Relaxed structures from a DFT study of a free-standing 0.46 nm diameter [2-1-10] nanowire of Ni2Al3 (P-3m1); 5 atoms per repeat

They can include metastable forms, forms that only their symmetry keeps from distorting, and reference structures, such as a clean host or a free molecule. Many lattices were held, and may come from another functional.

A wire (3 Al and 2 Ni atoms), relaxed in PBEsol:
5
Lattice="4.0005 0 0 0 14.9 0 0 -7.45 12.9038" pbc="T F F"
Al 0.017 4.555 4.867
Ni 2.018 3.647 5.792
Al 0.017 2.319 6.156
Ni 0.017 4.288 7.245
Al 2.018 3.816 8.199

A wire (3 Al and 2 Ni atoms), relaxed in r2SCAN:
5
Lattice="4.0005 0 0 0 14.9 0 0 -7.45 12.9038" pbc="T F F"
Al 0 4.517 4.868
Ni 2 3.621 5.813
Al 0 2.297 6.137
Ni 0 4.265 7.232
Al 2 3.926 8.21
